- BiSn3S6 (space group P21/m): r2SCAN+rVV10 ω_p 1.49 eV, Fermi-surface rms average of v_F 3.04 ×10⁵ m/s, electrical resistivity times electron MFP 70.7 ×10⁻¹⁶ Ω m², minimum plasma frequency 0.74 eV, Drude plasma energy (maximum over directions) 2.24 eV, ρλ product along the best axis 31.8 ×10⁻¹⁶ Ω m²
- Ba3Pt3Zn8 (space group Immm): r2SCAN ω_p 3.54 eV, Fermi-surface rms average of v_F 4.65 ×10⁵ m/s, electrical resistivity times electron MFP 20.0 ×10⁻¹⁶ Ω m², minimum plasma frequency 2.63 eV, Drude plasma energy (maximum over directions) 4.29 eV, ρλ product along the best axis 15.4 ×10⁻¹⁶ Ω m²
- Ti5Zn4Ga (space group P4/mmm): r2SCAN ω_p 4.31 eV, Fermi-surface rms average of v_F 4.90 ×10⁵ m/s, electrical resistivity times electron MFP 13.6 ×10⁻¹⁶ Ω m², minimum plasma frequency 2.96 eV, Drude plasma energy (maximum over directions) 4.84 eV, ρλ product along the best axis 10.8 ×10⁻¹⁶ Ω m²
- Mg2NiGa (space group P63/mmc): r2SCAN ω_p 5.26 eV, Fermi-surface rms average of v_F 7.54 ×10⁵ m/s, electrical resistivity times electron MFP 14.5 ×10⁻¹⁶ Ω m², minimum plasma frequency 2.48 eV, Drude plasma energy (maximum over directions) 6.19 eV, ρλ product along the best axis 10.9 ×10⁻¹⁶ Ω m²